Compound  Symmetry  Theory  Result
rhombohedral Y2V2Co15  R-3m  DFT (r2SCAN)  site moments (Y) -0.24 μB; site moments (V) -0.39 μB
cubic Sc3Al  Pm-3m  DFT (r2SCAN)  site moments (Sc) 0.43 μB; site moments (Al) -0.06 μB
orthorhombic RbVCl5  Imm2  r2SCAN+U+rVV10  site moments (V) 0.94 μB
monoclinic K3Np(PO4)2  P2_1/m  DFT (r2SCAN)  site moments (Np) 3.47 μB
MoCoAs  Pnma  DFT (r2SCAN)  site moments (Mo) -0.46 μB; site moments (Co) 0.72 μB
C22H34MnN6O12  P-1  r2SCAN+rVV10  site moments (Mn) 4.24 μB
monoclinic FeUCl6  C2/m  r2SCAN+U+rVV10  site moments (Fe) 3.61 μB; site moments (U) -1.86 μB
monoclinic Na2CrNpSe4  P2/m  DFT (r2SCAN)  site moments (Cr) 3.28 μB; site moments (Np) 3.53 μB